Simulation summary

| crystal | theory | remark | result |
|---|---|---|---|
| step in which adsorbed Rh(CH2CHCH2)2 and adsorbed H react to give adsorbed Rh(CH2CHCH2) and adsorbed CH3CHCH2 on Rh(211) | harmonic transition-state theory on r2SCAN+rVV10//rev-vdW-DF2 | the same calculation in rev-vdW-DF2 missed its lab check on barriers; the saddle is only one stage's, and another may be higher; DFT didn't follow the whole path; an earlier saddle may be higher; the slab's lower magnetic state isn't used | base-10 logarithm of the per-site forward rate constant in s⁻¹ at 200 °C and unit coverages 4.4; base-10 logarithm of the per-site forward rate constant in s⁻¹ at 300 °C and unit coverages 6.0; base-10 logarithm of the per-site forward rate constant in s⁻¹ at 400 °C and unit coverages 7.1; 300 °C reverse rate constant per site at unit coverages, log10(k/s⁻¹) 5.9 |
| cyclo[C(CC)CHCHCHCHCH]* → cyclo[C(CC)CCHCHCHCH]* + H* on Ru(10-15) | harmonic transition-state theory on rev-vdW-DF2 | this method missed its lab check on barriers | log10 of the forward rate constant in s⁻¹ at 200 °C 6.5; log10 of the forward rate constant in s⁻¹ at 300 °C 7.6; log10 of the forward rate constant in s⁻¹ at 400 °C 8.4; 300 °C reverse rate constant per site at unit coverages, log10(k/s⁻¹) 7.0 |
| the reaction MoO* → Mo* + O* on Mo(321) | harmonic transition-state theory on r2SCAN+rVV10//rev-vdW-DF2 | the same calculation in rev-vdW-DF2 missed its lab check on barriers | log10 of the forward rate constant in s⁻¹ at 200 °C 6.3; log10 of the forward rate constant in s⁻¹ at 300 °C 7.5; log10 of the forward rate constant in s⁻¹ at 400 °C 8.3; 300 °C reverse rate constant per site at unit coverages, log10(k/s⁻¹) 9.1 |